## C on Si's site near the interface of nitrided SiO2 on 4H-SiC(11-20), 3.7 Å into the 4H-SiC from interface 2, at a site bonded to 4 C
HSE06 results
remark: one site in one model; one charge is only metastable; this method missed its lab check
thermodynamic transition level ε(+1/0) relative to the 4H-SiC valence band maximum: -0.08 eV
E$_{CBM}$ − ε(+1/0) in 4H-SiC: 3.22 eV
E(+1/0) − E$_{V}$, with E$_{V}$ of amorphous SiO$_{2}$: 2.51 eV
separation between the amorphous SiO$_{2}$ conduction-band edge and the +1/0 trap level, E$_{C}$ − E$_{t}$: 4.96 eV
thermodynamic transition level ε(0/-1) relative to the 4H-SiC valence band maximum: 3.31 eV
E$_{CBM}$ − ε(0/-1) in 4H-SiC: -0.18 eV